Within DFT-HSE06, H6NaPrRu (No. 216) (remark: doubtful) is found to have a calculated band gap E_g of 3.71 eV.

Within DFT-HSE06, Ag3AuO6 (No. 1) is found to have a calculated band gap E_g of 1.78 eV.

In3Ga5Se5S3 (P3m1) (at 2 GPa) was studied in HSE06+D3, where its calculated band gap E_g equals 1.67 eV.

Within DFT-PBEsol, ZnHg2S2Se (Cmc21) (on the lattice of CdHg2S2Se) is found to have a calculated band gap E_g of 0.00 eV.

Within DFT-r2SCAN, MnS4Y2 (No. 36) (spins ferromagnetic) is found to have a calculated band gap E_g of 0.35 eV.

Na2SnBrI3 (I4mm) (at 3 GPa) was studied in evGW0@PBEsol, where its calculated band gap E_g equals 1.07 eV.

Within DD-r2SCANH, GaAlSe2 (P-6m2) (-1% biaxial strain in the (0001) plane) is found to have a calculated band gap E_g of 2.35 eV.

cubic B12Sc (at 3 GPa) was studied in DFT-HSE06, where its calculated band gap E_g equals 0.00 eV. In experiments on B12Sc (phase not stated) at ambient pressure, the band gap is 0 eV (a metal, no gap).

Within HSE06+D3, HfO4Pt (No. 12) is found to have a calculated band gap E_g of 3.18 eV.

Pb5Pt2 (No. 166) was studied in HISS+SOC, where its calculated band gap E_g equals 0.00 eV.

Within DFT-r2SCAN, CaCdCu4Mg4 (No. 2) is found to have a calculated band gap E_g of 0.00 eV.

BiCdPSr2 (No. 36) (on the lattice of Ca2CdPBi) was studied in AM05, where its calculated band gap E_g equals 0.15 eV.